Computed values

1. wurtzite Al0.67Sc0.33N(0001) capacitor with short-circuited Pd(111) electrodes, 8 cation planes thick, ordered alloy with zigzag chains of the rarer cation, fcc Pd strained to fit the film, abrupt single-domain model, at the interface that the polarization points away from: r2SCAN+rVV10 (remark: not checked against measurements) N_contacts/A for N(film)–Pd(electrode) 10.9 per nm², shortest N(film)–Pd(electrode) distance 2.07 angstrom, mean contact distance between the film's nitrogen and the electrode's palladium atoms 2.11 angstrom, N_contacts/A for Sc(film)–Pd(electrode) 14.5 per nm², shortest Sc(film)–Pd(electrode) distance 2.65 angstrom, mean contact distance between the film's scandium and the electrode's palladium atoms 3.33 angstrom